Computed values

Crystal	Symmetry	System	Functional	Remark	Result
amorphous SiOₓ with x = 1.75 (modelled as Si40O70)	-	reaction Si-Si + HCl → Si-Cl + H-Si of one molecule with one Si-Si bond, lowest found in a search over such bonds	rev-vdW-DF2 on r2SCAN+rVV10 geometries	barely checked against measurements; the glass is a bond-switching model; probably about 0.2 eV too low, to judge by coupled cluster on molecules	saddle-point energy (isolated molecule + pristine glass taken as zero) 1.07 eV
monoclinic ZrO2	P21/c	tin replacing zirconium (Sn_Zr), net spin moment: 0 μB for charge 0, 1 μB for charge -1	HSE	one charge is never the lowest (negative U); the host also self-traps holes; such energies were too low in their lab check	vertical emission energy for radiative capture of a hole by the defect in charge state -1 3.34 eV